First-principles data

Crystal	Space group	Theory	Remark	E_f [eV per atom]
orthorhombic AlGa₃C₂O₂	Fmm2	HSE	-	-0.8
triclinic HgI₂Cl	P1	PET-MAD-S 1.6+D3(BJ) (machine-learned potential)	-	-0.6
cubic barium hexafluorozirconate (BaZrF₆)	Fm3̄m	r²SCAN	-	-4.1
orthorhombic LuPdAs	Pnma	TPSS	doubtful: it includes the strain energy of another functional's geometry	-1.2
cubic Y₂CuPt	Fm3̄m	PET-OMAD-S (machine-learned potential)	-	-0.8
orthorhombic Y₂Cu₂Zn	Immm	HSE	doubtful: it includes the strain energy of another functional's geometry	-0.3
tetragonal Zr₂VZn	P4/mmm	HSE	doubtful: it includes the strain energy of another functional's geometry	0.0
rhombohedral NaSnS₂	R3̄m	r2SCAN+SOC	-	-0.8
hexagonal YP₂	P6/mmm	GGA-PBEsol	-	-0.8
MgBiO3	R-3	DFT-LDA	-	-1.7
ZrNb3C4	Pmmm	HSE	-	-0.8
orthorhombic BaAgZn₂Ga	Imm2	vdW-DF2	-	-0.4
orthorhombic YZn₂Ga	Amm2	r2SCAN+SOC	-	-0.5
tetragonal ScPd₅Si	P4/mmm	MS-PBEl	-	-0.9
trigonal BaGd₂O₃	P3̄m1	MACE-MPA-0 (machine-learned potential)	not the ground state	-2.8
hexagonal Ti₂MoC₂Si	P6₃mc	r²SCAN	-	-0.8